DFT results

We ran PET-MAD-S 1.6 (machine-learned potential) on ordered Sn0.5Ge1.5Pb in I-4m2, No. 119 (+0.75% biaxial strain in the (001) plane) and found that its energy relative to the unstrained cell is 0.626 meV/atom and its mean in-plane stress, positive in tension is 0.426 GPa.
We ran r2SCAN meta-GGA on 2H-aluminum nitride (+0.5% uniaxial strain along [0001]) and found that its hole mass (harmonic mean over directions) is 0.684 m_e.